Ru2FeSn (Fm-3m) was studied in DFT (r2SCAN), where its magnetic moment per atom equals 1.09 μ_B/atom. In the lab, it shows a saturation moment per atom of 0.825 μB (Heusler, 77 K, in a field of 7 kOe).
CuHoS2 (Pnma, no. 62) was studied in a symmetry test for piezoelectricity, where its maximum piezoelectric energy-harvesting FOM (e31,f)²/(ε_0ε_r) equals 0.0 GPa, its d_h equals 0.0 pC/N, its maximum shear piezoelectric coefficient equals 0.0 pC/N and its maximum thickness-shear electromechanical coupling coefficient k² equals 0.0 %.